[PBE] TiCrBr6, sheet: maximum site-projected spin moment = 2.865 Bohr magnetons
[LDA] RuPd4AlI2 [I4/mmm], sheet, 2 layers: electronic density of states near the Fermi level (within about 0.2 eV) = 0.900 states/eV per atom
[revTPSS] NiTiSi2 [P4/mmm]: electronic density of states near the Fermi level (within about 0.4 eV) = 0.499 states/eV per atom
[LDA] MoZrS4 [Pmmn], nanosheet, 2L: electronic density of states near the Fermi level (within about 0.2 eV) = 0.617 states/eV per atom
[PBEsol] ilmenite-type NbLiO3, (0001) slab, 14.2 Å thick layer: surface energy = 0.28 J/m2
[r2SCAN] SnHf2GeO8 [Immm], neutral missing O atom (next to 2 Hf and 1 Sn), calculated in a cell of 36 atoms: average outward relaxation of the first-neighbor shell around the defect = -0.073 Å, maximum atomic displacement in the host lattice = 0.537 Å
[PET-OMAD-S (machine-learned potential)] Al4GaSb5 [Cm], neutral missing Sb atom (next to 3 Al and 1 Ga), pure-element reservoirs, 50-atom supercell: formation energy E_f = 3.14 eV
[SevenNet-0 (machine-learned potential)] WNb3Si8 [Immm], neutral missing Si atom (site 1 of 3), pure-element reservoirs, 36-atom supercell: formation energy E_f = 1.34 eV